- enolic hexafluoroacetylacetone on pristine tantalum(110), molecularly adsorbed at 0.81 per nm²: rev-vdW-DF2 shortest bond from adsorbate O to surface Ta 2.11 Å